| Crystal | Space group | Case | Method | Remark | Formation energy [eV/atom] |
|---|---|---|---|---|---|
| SnGeSi | C2/m | - | LAK | doubtful: it includes the strain energy of another functional's geometry | 0.13 |
| ZrReB4 | P-6m2 | - | DFT (LDA) | - | -0.40 |
| Ti2NbCo8Cu intermetallic | Pmm2 | - | MS2 | doubtful: it includes the strain energy of another functional's geometry | -0.13 |
| RuCoPtSi6 | P-3m1 | P-3m1 order with 33% unlike pairs | DFT-PBEsol | - | -0.48 |
| Ta3W4Ag intermetallic | Pm | - | DFT-PBE | - | 0.15 |
| Ba2TiSi2O8 | P4bm | - | MACE-MPA-0 (machine-learned potential) | - | -3.18 |
| ordered HgS0.5Se0.5 | R-3m | - | DFT-PBEsol | - | -0.07 |
| cesium thallium hydride CsTlH2 | R-3m | - | PBE+SOC | doubtful: it includes the strain energy of another functional's geometry | 0.10 |
| FeNi intermetallic | Pm-3m | - | PET-OMat-S (machine-learned potential) | - | 0.08 |
| sodium lanthanum zirconium oxide NaLaZr2O6 | Amm2 | - | DFT-r2SCAN | doubtful | -3.49 |
| Ag5HgSbO6 | P-31c | - | TPSS | doubtful: it includes the strain energy of another functional's geometry | -0.49 |
| ordered Sc0.5In0.5N | C2/m | - | PET-MAD-S 1.6+D3(BJ) (machine-learned potential) | - | -1.14 |
| Mg2GeSiO6 | Cc | - | DFT-PBE | - | -2.47 |
| ordered GeS0.5Se0.5 | P4/nmm | - | DFT-PBEsol | - | -0.27 |
| potassium tantalum niobium oxide K2TaNbO6 | P4mm | - | DFT-PBEsol | - | -2.67 |
| manganese iron chromium oxide Mn3FeCr2O8 | R-3m | - | PBE+U | - | -1.91 |